DFT results

molybdenum [Im3̄m], solute Cu atoms by PBEsol on r²SCAN geometries (remark: the same calculation in r2SCAN missed its lab check on differences between solutes) → Q_vac (equilibrium, from the most stable site) 4.00 eV
Zr [P63/mmc], Nb on Zr's site at the I2 stacking fault on (0001) by DFT (r2SCAN) → dNN(Nb), site closest to fault plane 3.13 angstrom, distance between Nb and its closest neighboring atom, far from the fault 3.142 angstrom, relaxation volume far from the fault -5.7 Å^3
amorphous InGaZnO4 of low density (5.53 g/cm³), Ga atom (bonded to 4 O; 2.39 Å from the defect) at interstitial H (charge -1; as a hydroxyl; nearest metals Ga at 2.4 Å, In at 2.6 Å, In at 2.8 Å, Ga at 2.8 Å and In at 2.8 Å) by LAK on r²SCAN geometries (remark: such values missed their lab check; a learned potential made the glass; the structure isn't a minimum in HSE06; metals trap two of the electrons, and in HSE06 such forms are almost never as stable as charge +1; includes a lasting rearrangement of the glass) → ⁷¹Ga NMR quadrupolar coupling parameter C_Q 8.1 MHz
the aqueous cleavage of the Si-N bond of Si(NH2)3-N(SiH3)2 (a cluster model of silicon nitride) by two HF, 3 further explicit waters, etchant at 1 mol/L, its parts already together, associative path by ωB97M-V/SMD//B3LYP-D4 (remark: this method missed its lab check; probably overstates the barrier, as another protonated group would leave first; another path, with a much lower barrier, may be taken instead; ωB97M-V's Si-N barriers are far below those from measured etch rates) → gas-phase electronic energy component of the Gibbs free energy of activation at 25 °C 64.7 kJ/mol, contribution of implicit solvation to the free energy of activation at 25 °C 26.2 kJ/mol, zero-point energy contribution to the Gibbs free energy of activation at 25 °C -14.5 kJ/mol, thermal enthalpy contribution to ΔG‡ at 25 °C -2.0 kJ/mol, entropic component of the activation free energy (−TΔS, 25 °C) 5.1 kJ/mol
the gas-phase abstraction SiH2Cl2 + H → SiH2Cl + HCl by transition-state theory with Eckart tunneling on PBE0-D3(BJ)//ωB97X-D3(BJ) (remark: part of the path wasn't followed, so the barrier may be higher) → log10 of the high-pressure-limit rate constant (cm³ molecule⁻¹ s⁻¹) at 100 °C -16.4, log10 of the high-pressure-limit rate constant (cm³ molecule⁻¹ s⁻¹) at 200 °C -15.1, log10 of the high-pressure-limit rate constant (cm³ molecule⁻¹ s⁻¹) at 300 °C -14.2, log10 of the high-pressure-limit rate constant (cm³ molecule⁻¹ s⁻¹) at 400 °C -13.6
formation of atomic silicon and hexafluoroacetylacetonate from SiOC(CF₃)(CHC(CF₃)(O)) on Rh(211) (all species adsorbed), hfac: hexafluoroacetylacetonate by rev-vdW-DF2 (remark: the barrier may be too low, as DFT didn't follow the whole path) → breaking O-Si bond distance at the TS 2.16 angstrom, TS imaginary mode frequency with a frozen slab (absolute value) 16 cm-1, Bader charge on the adsorbate in the transition state (net) -0.36 e, ZPE correction to Ea,fwd -0.04 eV
AlN [P63mc], ordered alloy with S on 1 of 8 N sites, wurtzite structure, neutral Al8N7S cell of symmetry P3m1, in shear on (10-10) along [-12-10], other stresses relaxed by HSE06 on r²SCAN geometries (remark: not checked against measurements; earlier instabilities weren't tested) → τ_ideal (est. at r2SCAN γ_peak) 17.2 GPa
iridium [Fm3̄m], Mg solute–vacancy exchange jump into a neighboring Ir site, 2.72 Å jump with fractional vector 0, 0.5, 0.5 by LAK + a wind-force scattering model (remark: the same calculation in r2SCAN missed its lab check; its sign is often wrong in transition metals) → wind effective valence times resistivity, K, with the current parallel to the atomic jump (negative sign for a wind force along the electron flow) 27 μΩ-cm